First-principles data

r2SCAN predicts that SrCo2Al9 (space group P6/mmm) has an electrical resistivity at 300 K of 12.2 micro-ohm cm.
PBE gives KCu2S2 (space group C2/m) (wavelength: 633, thickness: 10) a smallest principal plasma frequency ħω_p of 0.91 eV, a spectral width of the transparent region above the lowest plasmon frequency of 0.00 eV, a R(633 nm) of 12 %, a localized surface plasmon resonance quality factor −ε$_1$/ε$_2$ at 633 nm of 0.00, a perceptual lightness L* of 43 and a colour coordinate a* of 0.00.